## MoCl5 adsorption complex on clean Ir(111), intact molecule, surface coverage 0.98 nm^-2
r2SCAN+rVV10 results
closest bonding distance of adsorbate Mo to surface Ir: 2.50 angstrom
closest bonding distance of adsorbate Cl to surface Ir: 2.38 angstrom
largest Δr(Mo–Cl) upon adsorption: 0.350 angstrom